DFT results

formula; space group; system; method; remark; result
CuAl; C2/m; antisite disorder, long-range order parameter 0.50, where 1 is ordered and 0 random; DFT-PBEsol; not fully relaxed; "density of states at the Fermi level 0.26 states/(eV atom); energy above the perfect crystal 0.127 eV/atom"
the aqueous cleavage of the Si-O bond of Si(OH)3-OSi(OH)F2 (a cluster model of SiO2) by F⁻; -; 3 further explicit waters, etchant at 1 mol/L, associative path; PBE0-D3(BJ)/SMD//B3LYP-D4; this method missed its lab check; "Gibbs energy of the reactant complex relative to the separated reactants (25 °C) -14.9 kJ/mol; Gibbs energy of the first transition state relative to the separated reactants (Si-F forms, 25 °C) 29.9 kJ/mol; Gibbs energy of the intermediate relative to the separated reactants (adduct, 25 °C) 0.5 kJ/mol; Gibbs energy of the second transition state relative to the separated reactants (Si-O breaks, 25 °C) 29.7 kJ/mol; Gibbs energy of the product complex relative to the separated reactants (25 °C) -5.5 kJ/mol"
amorphous HfO₂ with 6.7 OH/nm²; -; "reaction [C2H5O]* + HfI4 → I* + [C2H5O]HfI3 at a full inhibitor layer of ethanol (bound by EtOH + OH* → C2H5O* + H2O; 5.9 per nm²), 1.19 nm² periodic slab model"; HSE06-D3(BJ)//r2SCAN+rVV10; "not checked against measurements; in the adsorbed product the ligand only bridges to the surface; one patch of a glass that a learned potential made"; reaction energy (from the separated reactants to the adsorbed products) -1.05 eV
diamond (C); -; substitutional Pd (Pd_C), net charge: +1, unpaired electrons: 1; PBEsol (partly with r2SCAN force constants) + T-matrix; "not checked against measurements; leaves out scattering by the defect's spin or reorientation; rough, as its spin state depends on the k-points"; resonant phonon-scattering frequency 3.8 THz
InGaZnO₄ (amorphous, quench rate = 270 K/ps); -; "O atom (neighbours Ga at 1.88 Å (which has 4 O), In at 2.18 Å (6 O), In at 2.26 Å (5 O), In at 2.29 Å (5 O); 2.72 Å from the defect) at an O vacancy (charge 0; the missing O was bonded to 2 In and 2 Zn; nearest metals Zn at 1.5 Å, Zn at 1.9 Å, In at 1.9 Å, In at 2.4 Å and Ga at 3.5 Å), convolved with a 1 eV broadening function, energies calibrated on the observed peak of ZnO"; r2SCAN with a full core hole; "not checked against measurements; a learned potential made the glass"; "peak cross-section of the O K-edge absorption (1st of 2 peaks) 1.05 Mb; peak cross-section of the O K-edge absorption (2nd of 2 peaks) 1.09 Mb"
the gas-phase dissociative electron attachment e⁻ + In(allyl)Me2 → InMe2 + allyl⁻; -; -; CCSD(T)//ωB97X-D3(BJ); not checked against measurements; thermochemical threshold energy at 0 K 1.67 eV
gas-phase reaction Ir(MeCp)(chd) → Ir(chd) + MeCp; -; chd: 1,3-cyclohexadiene; ωB97M-V//PBE0-D3(BJ); not checked against measurements; reaction enthalpy at 298 K 528.4 kJ/mol
amorphous SiO₂ with 4.1 OH/nm²; -; WCl5 adsorbed, 1.45 nm² periodic slab model; transition-state theory on optB88-vdW//r2SCAN+rVV10; "not checked against measurements; one patch of a glass that a learned potential made; the slab has a lower form"; "Arrhenius activation energy of molecular desorption (250 °C) 1.07 eV; log10 of the rate constant of molecular desorption in s⁻¹ (150 °C) 5.3; log10 of the rate constant of molecular desorption in s⁻¹ (250 °C) 7.7; log10 of the rate constant of molecular desorption in s⁻¹ (350 °C) 9.4; log10 of the rate constant of molecular desorption in s⁻¹ (450 °C) 10.5"
I in place of one Si atom in the top plane of the Si-terminated MnP-type RhSi(011) surface; -; axes b < a < c, I relaxes off the site; RPBE on rescaled rev-vdW-DF2 geometries; the same calculation in rev-vdW-DF2 missed its lab check on pure metals; substitution energy (I taken from gaseous HI minus ½ H2, Si returned to solid Si) 0.22 eV
the aqueous equilibrium [In(H2O)6]³⁺ + C5H10NO2S⁻ ⇌ [In(C5H10NO2S)(H2O)4]²⁺ + 2 H2O; -; ligand, in any protonation state: L-methioninate; PBE0-D3(BJ)/SMD//B3LYP-D4 with 12 explicit outer waters; "the same calculation in ωB97M-V/SMD missed its lab check; the method's mean absolute error on like measurements is 2.2 log units"; log10 of the binding constant at 25 °C 8.0
Ru(0001) (clean) vs. a-HfO₂ (6.7 OH nm⁻²); -; "initial uptake of HfI4 after the inhibitor butanal (100 Pa; a full layer wherever it stays), P_prec = 10 Pa"; transition-state theory on r2SCAN+rVV10 (no better than guessing on published processes); "this method missed its lab check on sticking probabilities; first steps on ideal surfaces, not a film's selectivity; one patch of a glass that a learned potential made; this approach missed its lab check on selectivity; uptake on HfO2 is rough; uptake on Ru(0001) is rough"; "log10 of the uptake rate on Ru(0001) over that on HfO2 (150 °C) -2.5; log10 of the uptake rate on Ru(0001) over that on HfO2 (250 °C) -3.0"
Na₂Si₂O₅ (amorphous); -; reaction Si-O + H2O → Si-OH + H-O of one molecule with one Si-O bond, attack at Si 4-fold coordinated by O, leaving O linked to 2 Si and 1 Na at 92° and 150° to the reacting bond, one 1.67 Å bond chosen for low product energy; PBE0-D3(BJ) on r2SCAN+rVV10 geometries; "barely checked against measurements; a learned potential made the glass; other bonds change too; probably about 0.2 eV too low, to judge by coupled cluster on molecules; the search is unsure in glasses with a metal"; transition-state energy (relative to the free gas and the empty glass) 0.68 eV